DFT results

TiSn₃S₂Se₆ (space group Cm) by LDA (remark: doubtful: it includes the strain energy of another functional's geometry) => formation energy per atom -0.5 eV per atom
Ge3Si (space group P21/m) by LDA (remark: doubtful: it includes the strain energy of another functional's geometry) => formation energy per atom 0.0 eV per atom
Ag₃PTe₄ (space group Pmn2₁) by PBEsol+D3 (remark: doubtful: it includes the strain energy of another functional's geometry) => formation energy per atom 0.3 eV per atom
Ti₄HF₇ (space group P4̄3m) by SevenNet-0 (machine-learned potential) => formation energy per atom -2.3 eV per atom
BaZnO2 (space group Cmcm) by MS1 => formation energy per atom -2.1 eV per atom
USbTe (space group P4/nmm) by MACE-MPA-0 (machine-learned potential) => formation energy per atom -0.6 eV per atom
ordered W₀.₂₅Mo₀.₇₅Ru (space group P6̄m2) by PBEsol => formation energy per atom 0.1 eV per atom
Nb2V2B3 (space group C2/m) by PBEsol => formation energy per atom -0.4 eV per atom